Simulation summary

According to r²SCAN+U, La4Cu4O9 [Pmm2] has a largest atomic moment of 0.63 μB, a magnetisation of 0.00 T and a lead of parallel spins over the best other order of -34 meV per magnetic atom.
According to r²SCAN+U, Co2V2O7 [C2/c] has a largest atomic moment of 2.53 μB, a magnetisation of 0.00 T and a lead of parallel spins over the best other order of -4 meV per magnetic atom.